When a Zn atom (bonded to 4 O; 2.35 Å from the defect) at interstitial H (charge -1; as a hydroxyl; nearest metals Zn at 2.3 Å, Zn at 2.5 Å, Zn at 2.8 Å, Zn at 3.0 Å and Zn at 3.4 Å) in a-GaZnO (Ga:Zn = 1:5) is calculated with HSE06 on r²SCAN geometries (remark: such values missed their lab check; a learned potential made the glass; metals trap two of the electrons, and in HSE06 such forms are almost never as stable as charge +1; includes a lasting rearrangement of the glass), the ⁶⁷Zn quadrupolar coupling constant C_Q is 32.4 MHz. When a Zn atom (bonded to 4 O at 1.92 to 2.07 Å) in amorphous In-Zn oxide (In:Zn = 1:1) (defect-free, quenched sample 5) is calculated with r2SCAN (remark: such values missed their lab check; a learned potential made the glass; the sign means little, as η is near 1), the ⁶⁷Zn quadrupolar coupling constant C_Q is -17.9 MHz and the EFG asymmetry parameter η is 0.98. When a Zn atom (bonded to 4 O; 3.47 Å from the defect) (the higher in coupling of 2 such) at an O vacancy holding one H (charge -1; as H on metal; the missing O was bonded to 1 Ga and 3 Zn; nearest metals Zn at 1.5 Å, Ga at 1.7 Å, Zn at 2.0 Å, Zn at 2.3 Å and Ga at 3.5 Å) in amorphous In-Ga-Zn oxide (In:Ga:Zn = 1:3:6) is calculated with r2SCAN (remark: such values missed their lab check; a learned potential made the glass; metals trap two of the electrons, and in HSE06 such forms are almost never as stable as charge +1), the ⁶⁷Zn quadrupolar coupling constant C_Q is 27.8 MHz and the EFG asymmetry parameter η is 0.65. When a Zn atom (with a share of the trapped electrons; neighbours O at 2.01 and 2.05 Å; nearest metal Zn at 2.43 Å; 2.66 Å from the defect) at interstitial H (charge -1; as a hydroxyl; nearest metals Ga at 2.5 Å, Zn at 2.6 Å, Ga at 2.7 Å, Zn at 2.7 Å and Zn at 2.7 Å) in a-GaZnO (Ga:Zn = 1:2) is calculated with LAK on r²SCAN geometries (remark: such values missed their lab check; a learned potential made the glass; metals trap two of the electrons, and in HSE06 such forms are almost never as stable as charge +1), the ⁶⁷Zn quadrupolar coupling constant C_Q is 33.9 MHz and the EFG asymmetry parameter η is 0.24. When a Zn atom (bonded to 4 O; 3.58 Å from the defect) at an O vacancy holding one H (charge +1; as H on metal; the missing O was bonded to 1 Ga and 3 Zn; nearest metals Zn at 1.8 Å, Zn at 2.0 Å, Zn at 2.3 Å, Ga at 2.9 Å and Zn at 3.4 Å) in amorphous In-Ga-Zn oxide (In:Ga:Zn = 2:1:3) is calculated with r2SCAN (remark: such values missed their lab check; a learned potential made the glass), the ⁶⁷Zn quadrupolar coupling constant C_Q is 19.2 MHz and the EFG asymmetry parameter η is 0.82. We ran HSE06 on r²SCAN geometries on a Zn atom (bonded to 4 O at 1.93 to 1.99 Å) (the higher in coupling of 2 such) in amorphous In-Zn oxide (In:Zn = 1:5) (defect-free, quenched sample 4) (remark: such values missed their lab check; a learned potential made the glass) and found that its ⁶⁷Zn quadrupolar coupling constant C_Q is 12.4 MHz. When a Zn atom (with a share of the trapped electrons; neighbours O at 2.03, 2.04 and 2.04 Å; nearest metal In at 2.77 Å; 2.45 Å from the defect) at interstitial H (charge -1; as a hydroxyl; nearest metals Zn at 2.4 Å, Zn at 2.4 Å, Zn at 2.5 Å, Zn at 2.8 Å and In at 2.9 Å) in amorphous multicomponent oxide with In, Ga and Zn cations in a mole ratio of 1:1:2 is calculated with LAK on r²SCAN geometries (remark: such values missed their lab check; a learned potential made the glass; it may ionize in a larger cell; metals trap two of the electrons, and in HSE06 such forms are almost never as stable as charge +1; includes a lasting rearrangement of the glass; the sign means little, as η is near 1), the ⁶⁷Zn quadrupolar coupling constant C_Q is 14.4 MHz and the EFG asymmetry parameter η is 1. When a Zn atom (bonded to 4 O at 1.91 to 2.07 Å) in a-InZnO (In:Zn = 1:2) (defect-free, melt-quenched sample 4) is calculated with r2SCAN (remark: such values missed their lab check; a learned potential made the glass), the ⁶⁷Zn quadrupolar coupling constant C_Q is -19.5 MHz and the EFG asymmetry parameter η is 0.87. When a Zn atom (bonded to 4 O; to 5 O without the defect; 2.09 Å from the defect) at an O vacancy (charge 0; the missing O was bonded to 3 In and 1 Zn; nearest metals In at 2.1 Å, Zn at 2.1 Å, In at 2.1 Å, In at 2.4 Å and In at 3.8 Å) in a-InZnO (In:Zn = 5:1) is calculated with LAK on r²SCAN geometries (remark: such values missed their lab check; a learned potential made the glass; it may ionize in a larger cell), the ⁶⁷Zn quadrupolar coupling constant C_Q is 13.2 MHz. When a Zn atom (bonded to 5 O; 3.49 Å from the defect) at an O vacancy (charge 0; the missing O was bonded to 3 In and 1 Zn; nearest metals In at 1.9 Å, Zn at 1.9 Å, In at 2.1 Å, In at 3.2 Å and Zn at 3.5 Å) in amorphous multicomponent oxide with In, Ga and Zn cations in a mole ratio of 3:2:1 is calculated with LAK on r²SCAN geometries (remark: such values missed their lab check; a learned potential made the glass; it may ionize in a larger cell), the ⁶⁷Zn quadrupolar coupling constant C_Q is 15.5 MHz. We ran HSE06 on r²SCAN geometries on a Zn atom (bonded to 4 O at 1.89 to 2.00 Å) in amorphous multicomponent oxide with In, Ga and Zn cations in a mole ratio of 1:2:1 (defect-free, melt-quenched sample 7) (remark: such values missed their lab check; a learned potential made the glass) and found that its ⁶⁷Zn quadrupolar coupling constant C_Q is 38.7 MHz. When a Zn atom (neighbours O at 1.95, 1.96, 2.04 and 2.10 Å; nearest metal Zn at 2.89 Å; 2.23 Å from the defect) at an O vacancy (charge +2; the missing O was bonded to 1 In, 1 Ga and 2 Zn; nearest metals Zn at 2.2 Å, Zn at 2.4 Å, Ga at 2.5 Å, In at 2.6 Å and Ga at 3.5 Å) in a-InGaZnO4 is calculated with r2SCAN (remark: such values missed their lab check; a learned potential made the glass), the ⁶⁷Zn quadrupolar coupling constant C_Q is 29.2 MHz and the EFG asymmetry parameter η is 0.78. When a Zn atom (bonded to 5 O at 1.90 to 2.21 Å) in a-InZnO (In:Zn = 2:1) (defect-free, melt-quenched sample 6) is calculated with r2SCAN (remark: such values missed their lab check; a learned potential made the glass), the ⁶⁷Zn quadrupolar coupling constant C_Q is 13.4 MHz and the EFG asymmetry parameter η is 0.45. When a Zn atom (bonded to 5 O; 3.00 Å from the defect) at interstitial H (charge -1; as H on metal; nearest metals Ga at 1.6 Å, Ga at 2.5 Å, Zn at 2.7 Å, Ga at 2.8 Å and Zn at 3.0 Å) in amorphous Ga-Zn oxide (Ga:Zn = 1:1) is calculated with r2SCAN (remark: such values missed their lab check; a learned potential made the glass; usually not the lowest form at this charge; includes a lasting rearrangement of the glass), the ⁶⁷Zn quadrupolar coupling constant C_Q is -18.6 MHz and the EFG asymmetry parameter η is 0.66. When a Zn atom (bonded to 4 O; 3.48 Å from the defect) at an O vacancy holding one H (charge -1; as H on metal; the missing O was bonded to 2 In and 2 Zn; nearest metals Zn at 2.0 Å, In at 2.0 Å, Zn at 2.2 Å, In at 2.4 Å and Zn at 3.1 Å) in amorphous In-Ga-Zn oxide (In:Ga:Zn = 5:1:6) is calculated with LAK on r²SCAN geometries (remark: such values missed their lab check; a learned potential made the glass; it may ionize in a larger cell; metals trap two of the electrons, and in HSE06 such forms are almost never as stable as charge +1; the sign means little, as η is near 1), the ⁶⁷Zn quadrupolar coupling constant C_Q is 18.1 MHz. When a Zn atom (bonded to 4 O; 2.02 Å from the defect) at an O vacancy (charge +2; the missing O was bonded to 2 In and 2 Zn; nearest metals Zn at 1.8 Å, Zn at 2.0 Å, In at 2.4 Å, In at 2.4 Å and Ga at 3.1 Å) in amorphous multicomponent oxide with In, Ga and Zn cations in a mole ratio of 5:1:3 is calculated with HSE06 on r²SCAN geometries (remark: such values missed their lab check; a learned potential made the glass; includes a lasting rearrangement of the glass; the sign means little, as η is near 1), the ⁶⁷Zn quadrupolar coupling constant C_Q is 15.0 MHz. We ran r2SCAN on a Zn atom (bonded to 6 O at 1.97 to 2.37 Å) in a-GaZnO (Ga:Zn = 2:1) (defect-free, melt-quenched sample 3) (remark: such values missed their lab check; a learned potential made the glass) and found that its ⁶⁷Zn quadrupolar coupling constant C_Q is 12.0 MHz and its EFG asymmetry parameter η is 0.50. When a Zn atom (bonded to 4 O at 1.92 to 2.08 Å) in amorphous multicomponent oxide with In, Ga and Zn cations in a mole ratio of 2:1:2 (defect-free, melt-quenched sample 6) is calculated with r2SCAN (remark: such values missed their lab check; a learned potential made the glass), the ⁶⁷Zn quadrupolar coupling constant C_Q is -18.6 MHz and the EFG asymmetry parameter η is 0.09. We ran LAK on r²SCAN geometries on a Zn atom (bonded to 3 O and 1 H; to 4 O without the defect; 1.66 Å from the defect) at an O vacancy with one H 3.4 Å away (charge -1; as H on metal; the missing O was bonded to 4 Zn; the metals nearest to the vacant site are In at 1.8 Å, Zn at 1.9 Å, Zn at 1.9 Å, Zn at 2.7 Å and Zn at 3.1 Å) in amorphous In-Zn oxide (In:Zn = 1:3) (remark: such values missed their lab check; a learned potential made the glass; it may ionize in a larger cell; metals trap two of the electrons, and in HSE06 such forms are almost never as stable as charge +1) and found that its ⁶⁷Zn quadrupolar coupling constant C_Q is 16.1 MHz. We ran HSE06 on r²SCAN geometries on a Zn atom (bonded to 4 O at 1.88 to 2.16 Å) in amorphous In-Ga-Zn oxide (In:Ga:Zn = 1:4:1) (defect-free, quenched sample 5) (remark: such values missed their lab check; a learned potential made the glass) and found that its ⁶⁷Zn quadrupolar coupling constant C_Q is 29.8 MHz. When a Zn atom (bonded to 4 O at 1.93 to 2.06 Å) in a-GaZnO (Ga:Zn = 5:1) (defect-free, melt-quenched sample 5) is calculated with r2SCAN (remark: such values missed their lab check; a learned potential made the glass), the ⁶⁷Zn quadrupolar coupling constant C_Q is 25.1 MHz and the EFG asymmetry parameter η is 0.53.